First-principles data

Task: estimate the scalar-relativistic MP2 result for an isolated pair of neutral N and W atoms (lowest electronic state found, head-on collision, by centre-of-mass energy) (remark: not checked against measurements; less sure, as one determinant describes the pair poorly).
Answer: distance of closest approach at 300 eV 0.659 angstrom

Task: estimate the rev-vdW-DF2 result for Ru in place of one Ti atom 3.8 Å below the Si/Ti-terminated Ti5Si3(0001) surface (remark: this method missed its lab check on pure metals).
Answer: formation energy of substitutional Ru on the Ti site (referenced to the elemental solids) -0.11 eV